DFT results

[RPBE//rev-vdW-DF2] surface reaction COH* → CO* + H* over θ-CuAl2(101) (Al/Cu termination): activation barrier relative to the adsorbed reactant = 0.55 eV